{"formula": "VNbAsP", "sg": "Imm2", "xc": "DFT-r2SCAN", "computed band gap [eV]": 0.00}
{"formula": "ZrCl", "case": "atomically thin sheet", "xc": "PBE+D2", "computed band gap [eV]": 0.00}